Simulation summary

crystal & case & functional & remark & result \\
\hline
In-Ga-Zn oxide (amorphous, 1:1:4 metal atomic ratio) & In atom (bonded to 6 O; to 5 O without the defect; 2.79 Å from the defect) at interstitial H (charge -1; as a hydroxyl; nearest metals Zn at 2.3 Å, In at 2.6 Å, Ga at 2.7 Å, In at 2.8 Å and Ga at 2.8 Å) & DFT (r2SCAN) & such values missed their lab check, which had only other elements; a learned potential made the glass; it may ionize in a larger cell; metals trap two of the electrons, and in HSE06 such forms are almost never as stable as charge +1 & ¹¹⁵In nuclear quadrupole coupling constant (C_Q) -291 MHz; electric-field-gradient (EFG) asymmetry η 0.71 \\
amorphous InGaZnO4 of low density (5.53 g/cm³) & In atom (bonded to 5 O; 2.39 Å from the defect) at an O vacancy (charge 0; the missing O was bonded to 2 In and 2 Ga; nearest metals Ga at 1.7 Å, In at 1.8 Å, In at 2.4 Å, Ga at 2.5 Å and In at 3.3 Å) & DFT (r2SCAN) & such values missed their lab check, which had only other elements; a learned potential made the glass & ¹¹⁵In nuclear quadrupole coupling constant (C_Q) 304 MHz; electric-field-gradient (EFG) asymmetry η 0.69 \\
amorphous In-Ga-Zn oxide (In:Ga:Zn = 2:1:1) & In atom (bonded to 5 O at 2.06 to 2.43 Å), defect-free, quenched sample 3 & LAK on r2SCAN geometries & such values missed their lab check, which had only other elements; a learned potential made the glass & ¹¹⁵In nuclear quadrupole coupling constant (C_Q) 227 MHz \\
amorphous oxide of In and Zn in the atomic ratio 1:1 & In atom (with a share of the trapped electrons; neighbours O at 2.08, 2.14 and 2.23 Å; nearest metal In at 2.83 Å; 1.76 Å from the defect) at an O vacancy (charge 0; the missing O was bonded to 3 In; nearest metals In at 1.8 Å, In at 1.9 Å, In at 2.7 Å, Zn at 3.0 Å and Zn at 3.3 Å) & LAK on r2SCAN geometries & such values missed their lab check, which had only other elements; a learned potential made the glass; the sign means little, as η is near 1 & ¹¹⁵In nuclear quadrupole coupling constant (C_Q) -280 MHz; electric-field-gradient (EFG) asymmetry η 0.94 \\